{"formula": "diamond cubic Si", "sg": "Fd-3m", "case": "vacancy of Si next to a vacancy of Si, charge -1, spin 1/2, about Cs symmetry, nucleus: Si with 4 Si at 2.36 to 2.37 Å, 3.9 Å from the atom with the most spin, mean of 2 alike", "xc": "hybrid DFT (HSE06)", "remark": "the ground state is unsure; may not be the lowest state of this charge; may be spin-contaminated; not the lowest state that a search found; the isotropic part lacks core polarization", "smallest-magnitude principal value of the ²⁹Si hyperfine tensor [MHz]": -19.9, "intermediate-magnitude principal value of the ²⁹Si hyperfine tensor [MHz]": -20.7, "²⁹Si HF tensor principal value A_ii (largest in magnitude) [MHz]": -31.6}
{"formula": "beta-Si3N4", "sg": "P63/m", "case": "Sb on N's site, charge -3, spin 1/2, on the N site with 3 Si at a mean 1.74 Å, about C1 symmetry, nucleus: Si with 3 N at 1.82 to 1.84 Å and 1 Si at 2.40 Å, 3.04 Å from the atom with the most spin", "xc": "hybrid DFT (HSE06)", "remark": "this charge is never the stable one; the isotropic part lacks core polarization", "smallest-magnitude principal value of the ²⁹Si hyperfine tensor [MHz]": -23.3, "intermediate-magnitude principal value of the ²⁹Si hyperfine tensor [MHz]": -25.9, "²⁹Si HF tensor principal value A_ii (largest in magnitude) [MHz]": -55.2}
{"formula": "4H-silicon carbide", "case": "vacancy–arsenic complex (VSi–AsSi), 4H polytype, charge -1, spin 1, on the quasi-cubic site of Si and the quasi-cubic site of Si, about C1 symmetry, nucleus: Si with 4 C at 1.83 to 1.90 Å, 4.92 Å from the atom with the most spin", "xc": "hybrid DFT (HSE06)", "remark": "the isotropic part lacks core polarization", "smallest-magnitude principal value of the ²⁹Si hyperfine tensor [MHz]": 16.6, "intermediate-magnitude principal value of the ²⁹Si hyperfine tensor [MHz]": 16.9, "²⁹Si HF tensor principal value A_ii (largest in magnitude) [MHz]": 17.4}
{"formula": "quartz (silica)", "sg": "No. 154", "case": "carbon-on-silicon substitution (CSi), charge +1, spin 1/2, about C1 symmetry, nucleus: Si with 4 O at 1.60 to 1.66 Å, 1.66 Å from the atom with the most spin", "xc": "hybrid DFT (HSE06)", "remark": "the isotropic part lacks core polarization", "smallest-magnitude principal value of the ²⁹Si hyperfine tensor [MHz]": 37.0, "intermediate-magnitude principal value of the ²⁹Si hyperfine tensor [MHz]": 39.5, "²⁹Si HF tensor principal value A_ii (largest in magnitude) [MHz]": 40.0}